Calculated properties

crystal & symmetry & case & theory & remark & total spin magnetic moment of the cell [μB] & maximum site-projected spin moment [μB] \\
\hline
ZnSiO$_{3}$ & R32 & neutral Si-site vacancy (VSi), 40-atom cell & PBEsol & doubtful: the moment doesn't fit the electron count, so bands are partly filled on this k-mesh & 1.848 & 0.218 \\
K$_{2}$Mg$_{2}$Si$_{2}$O$_{7}$ & P$\bar{3}$1m & neutral Mg-site vacancy (VMg), 39-atom cell & r²SCAN+D3(BJ) & - & 2 & 0.222 \\
KB$_{3}$S$_{5}$ & P1 & substitutional As on the S site (AsS) (site 2 of 5), 1 in 20 & TASK & - & 1 & 0.406 \\
MgGeNb$_{2}$O$_{8}$ & Cm & substitutional Ti on the Nb site (TiNb) (site 2 of 2), 1 in 8 & LDA+U & doubtful: the run may have ended in a false, metastable or unconverged electronic or spin state & 0.002 & 0.000 \\
scheelite-type CaMoO$_{4}$ & - & substitutional Lu on the Ca site (LuCa), 1 in 8 & PBEsol & doubtful: the moment doesn't fit the electron count, so bands are partly filled on this k-mesh & 0.782 & 0.143 \\
CaIrO3-type MgSiO$_{3}$ & - & substitutional Ta on the Mg site (TaMg), 1 in 12 & N12 & - & 1 & 0.666 \\
kosmochlor (NaCrSi$_{2}$O$_{6}$) & - & neutral Na-on-Cr antisite defect (NaCr), 40-atom cell & r2SCAN & - & 7 & 2.252 \\
ZnRhF$_{6}$ & R$\bar{3}$ & substitutional Sb on the Rh site (SbRh), 1 in 4 & r2SCAN & - & 2 & 0.426 \\
Ba2LaSbO6 & C2/m & N substituting for O (4-fold site), 1 in 24 & AM05 & - & 1 & 0.799 \\
CaNi$_{8}$ & I4/mmm & neutral Ni-site vacancy (VNi) (next to 1 Ca and 11 Ni), 27-atom cell & HSE06 & - & 16.88 & 0.897 \\
Al2 Ga1 In1 N4 & I-4 & Hg replacing Al (Hg_Al) (site 1 of 2), 1-in-8 replacement & LAK & - & 1 & 0.166 \\
CsHSe & R3m & neutral H self-interstitial (H$_{\mathrm{i}}$), 36-atom cell & LDA & - & 1 & 0.436 \\